Computed values

Task: estimate the r2SCAN meta-GGA result for the 197Au Mössbauer spectrum of Mg4Pd2PtAu in R-3m.
Answer: Au quadrupole splitting 0.13 mm/s, electric field gradient V_zz at Au 1.20 ×10²¹ V/m² and EFG asymmetry (Au) 0.00

Task: estimate the r2SCAN meta-GGA result for the 197Au Mössbauer resonance in CuAuO₂ in R3̄m, #166.
Answer: Au quadrupole splitting -2.58 mm/s and electric field gradient V_zz at Au -24.3 ×10²¹ V/m²

Task: estimate the r2SCAN meta-GGA result for the 193Ir Mössbauer resonance in IrCu₄Zn₄ in I4/mmm, #139.
Answer: Ir quadrupole splitting 1.23 mm/s, electric field gradient V_zz at Ir 7.99 ×10²¹ V/m² and EFG asymmetry (Ir) 0.00

Q: What does r2SCAN meta-GGA give for the 197Au Mössbauer spectrum of LuAu4 in I4/m?
A: The Au quadrupole splitting is -0.88 mm/s, the electric field gradient V_zz at Au is -7.66 ×10²¹ V/m² and the EFG asymmetry (Au) is 0.69.

Task: estimate the r2SCAN meta-GGA result for the 197Au Mössbauer resonance in Sc₄Au₂O in I4/mmm, #139.
Answer: Au quadrupole splitting 2.92 mm/s, electric field gradient V_zz at Au 27.5 ×10²¹ V/m² and EFG asymmetry (Au) 0.00

Q: What does r2SCAN meta-GGA give for the 197Au Mössbauer spectrum of Ca5AuSn4 in P4/mmm?
A: The Au quadrupole splitting is 1.51 mm/s, the electric field gradient V_zz at Au is 14.2 ×10²¹ V/m² and the EFG asymmetry (Au) is 0.00.

Q: What does r2SCAN meta-GGA give for the 197Au Mössbauer resonance in HfPtAu in P4/nmm, #129?
A: The Au quadrupole splitting is -1.86 mm/s, the electric field gradient V_zz at Au is -17.6 ×10²¹ V/m² and the EFG asymmetry (Au) is 0.00.

Q: What does r2SCAN meta-GGA give for the 193Ir Mössbauer resonance in TiIrZn in P3̄m1, #164?
A: The Ir quadrupole splitting is 0.81 mm/s, the electric field gradient V_zz at Ir is 5.26 ×10²¹ V/m² and the EFG asymmetry (Ir) is 0.00.

Task: estimate the r2SCAN meta-GGA result for the 197Au Mössbauer resonance in Ti₂CoIr₂AuAl₂ in P4̄m2, #115.
Answer: Au quadrupole splitting 0.51 mm/s, electric field gradient V_zz at Au 4.77 ×10²¹ V/m² and EFG asymmetry (Au) 0.00

Task: estimate the r2SCAN meta-GGA result for the 197Au Mössbauer spectrum of CaAgAu2Zn2 in P-3m1.
Answer: Au quadrupole splitting 1.95 mm/s, electric field gradient V_zz at Au 18.4 ×10²¹ V/m² and EFG asymmetry (Au) 0.00

Q: What does r2SCAN meta-GGA give for the 193Ir Mössbauer resonance in Zr₅Ir in C2/m, #12?
A: The Ir quadrupole splitting is -2.09 mm/s, the electric field gradient V_zz at Ir is -13.2 ×10²¹ V/m² and the EFG asymmetry (Ir) is 0.43.

Q: What does r2SCAN+rVV10 give for the 197Au Mössbauer resonance in Au₂SiS₃ in Cmc2₁, #36?
A: The Au quadrupole splitting is -4.36 mm/s, the electric field gradient V_zz at Au is -40.1 ×10²¹ V/m² and the EFG asymmetry (Au) is 0.39.

Task: estimate the r2SCAN meta-GGA result for the 197Au Mössbauer resonance in Ba₈RhAgAu₂ in P2/m, #10.
Answer: Au quadrupole splitting 0.68 mm/s, electric field gradient V_zz at Au 6.32 ×10²¹ V/m² and EFG asymmetry (Au) 0.31

Q: What does r2SCAN meta-GGA give for the 193Ir Mössbauer resonance in La₂IrSn in Cmcm, #63?
A: The Ir quadrupole splitting is -8.65 mm/s, the electric field gradient V_zz at Ir is -56.1 ×10²¹ V/m² and the EFG asymmetry (Ir) is 0.07.

Q: What does r2SCAN+rVV10 give for the 197Au Mössbauer spectrum of Cs6AuI2Br3 in C2/m?
A: The Au quadrupole splitting is 0.14 mm/s, the electric field gradient V_zz at Au is 1.16 ×10²¹ V/m² and the EFG asymmetry (Au) is 0.98.

Q: What does r2SCAN+rVV10 give for the 197Au Mössbauer resonance in KGdAuSe₃ in Cmcm, #63?
A: The Au quadrupole splitting is -0.83 mm/s, the electric field gradient V_zz at Au is -7.76 ×10²¹ V/m² and the EFG asymmetry (Au) is 0.25.

Q: What does r2SCAN meta-GGA give for the 193Ir Mössbauer resonance in MnNiIrGa in I4̄m2, #119?
A: The Ir quadrupole splitting is 1.67 mm/s, the electric field gradient V_zz at Ir is 10.8 ×10²¹ V/m² and the EFG asymmetry (Ir) is 0.00.

Task: estimate the r2SCAN meta-GGA result for the 193Ir Mössbauer resonance in CaRhIrGe₂ in I4̄m2, #119.
Answer: Ir quadrupole splitting 0.47 mm/s, electric field gradient V_zz at Ir 3.04 ×10²¹ V/m² and EFG asymmetry (Ir) 0.00

Q: What does r2SCAN meta-GGA give for the 197Au Mössbauer resonance in La₆CoAu₂ in P2₁/c, #14?
A: The Au quadrupole splitting is 1.36 mm/s, the electric field gradient V_zz at Au is 11.6 ×10²¹ V/m² and the EFG asymmetry (Au) is 0.84.

Q: What does r2SCAN+rVV10 give for the 197Au Mössbauer resonance in RbMgAuS₂ in Cmme, #67?
A: The Au quadrupole splitting is -5.90 mm/s, the electric field gradient V_zz at Au is -53.2 ×10²¹ V/m² and the EFG asymmetry (Au) is 0.52.

Task: estimate the r2SCAN meta-GGA result for the 197Au Mössbauer resonance in SrCaAu₄ in P6/mmm, #191.
Answer: Au quadrupole splitting 2.58 mm/s, electric field gradient V_zz at Au 24.3 ×10²¹ V/m² and EFG asymmetry (Au) 0.00

Task: estimate the r2SCAN meta-GGA result for the 193Ir Mössbauer resonance in La₅Ir₂Zn₅ in C2/m, #12.
Answer: Ir quadrupole splitting 4.87 mm/s, electric field gradient V_zz at Ir 31.4 ×10²¹ V/m² and EFG asymmetry (Ir) 0.18

Q: What does r2SCAN meta-GGA give for the 197Au Mössbauer resonance in La₂Rh₃AuGa₄ in P4̄m2, #115?
A: The Au quadrupole splitting is 1.32 mm/s, the electric field gradient V_zz at Au is 12.5 ×10²¹ V/m² and the EFG asymmetry (Au) is 0.00.

Task: estimate the r2SCAN meta-GGA result for the 197Au Mössbauer spectrum of Zr3AuZn2 in P4/mmm.
Answer: Au quadrupole splitting -1.72 mm/s, electric field gradient V_zz at Au -16.2 ×10²¹ V/m² and EFG asymmetry (Au) 0.00

Task: estimate the r2SCAN meta-GGA result for the 197Au Mössbauer resonance in La₂Cu₃Au₂ in C2/m, #12.
Answer: Au quadrupole splitting 2.87 mm/s, electric field gradient V_zz at Au 25.4 ×10²¹ V/m² and EFG asymmetry (Au) 0.64

Q: What does r2SCAN meta-GGA give for the 197Au Mössbauer resonance in PdAg₂Au in P4/mmm, #123?
A: The Au quadrupole splitting is 0.94 mm/s, the electric field gradient V_zz at Au is 8.84 ×10²¹ V/m² and the EFG asymmetry (Au) is 0.00.

Q: What does r2SCAN meta-GGA give for the 197Au Mössbauer spectrum of Ca2AgAu2 in Immm?
A: The Au quadrupole splitting is 3.03 mm/s, the electric field gradient V_zz at Au is 27.6 ×10²¹ V/m² and the EFG asymmetry (Au) is 0.46.

Task: estimate the r2SCAN+rVV10 result for the 197Au Mössbauer spectrum of CaLaAuTe3 in P21/m.
Answer: Au quadrupole splitting 1.15 mm/s, electric field gradient V_zz at Au 10.6 ×10²¹ V/m² and EFG asymmetry (Au) 0.40

Task: estimate the r2SCAN meta-GGA result for the 193Ir Mössbauer resonance in Ba₈IrAg₂Au in P2/m, #10.
Answer: Ir quadrupole splitting -0.48 mm/s, electric field gradient V_zz at Ir -3.10 ×10²¹ V/m² and EFG asymmetry (Ir) 0.02

Task: estimate the r2SCAN meta-GGA result for the 197Au Mössbauer resonance in PdPtAuB in R3m, #160.
Answer: Au quadrupole splitting -1.52 mm/s, electric field gradient V_zz at Au -14.4 ×10²¹ V/m² and EFG asymmetry (Au) 0.00

Task: estimate the r2SCAN meta-GGA result for the 197Au Mössbauer resonance in Pd₅AuZn₆ in Cmmm, #65.
Answer: Au quadrupole splitting 1.61 mm/s, electric field gradient V_zz at Au 15.2 ×10²¹ V/m² and EFG asymmetry (Au) 0.01

Task: estimate the r2SCAN meta-GGA result for the 197Au Mössbauer resonance in SrMg₂AuSi in I4mm, #107.
Answer: Au quadrupole splitting -2.69 mm/s, electric field gradient V_zz at Au -25.3 ×10²¹ V/m² and EFG asymmetry (Au) 0.00